DFT results

At the r²SCAN+rVV10 level, one NO molecule in densified amorphous SiO2 (at one cell's bottleneck, in a ring of 8 Si and 8 O atoms, centred 1.93 Å from the nearest atom of the undisturbed glass, closest contact O to O 2.39 Å) (remark: not checked against measurements; the glass is a bond-switching model; the search can miss sites where the gas takes an electron or reacts) shows a permeation barrier (highest point on the lowest-barrier path through the glass, relative to the free gas) of 0.90 eV, a diffusion energy barrier ΔE_diff (top of the easiest pathway through the glass, with the lowest-energy site as zero) of 1.27 eV and a zero-point energy correction to the permeation barrier of 0.06 eV.